Q: What does vdW-DF2 give for monoclinic ordered PbSnSe<sub>0.5</sub>Te<sub>1.25</sub>S<sub>0.25</sub> (C2/m) (remark: doubtful: it includes the strain energy of another functional's geometry)?
A: The ΔH<sub>f</sub> is -0.38 eV per atom.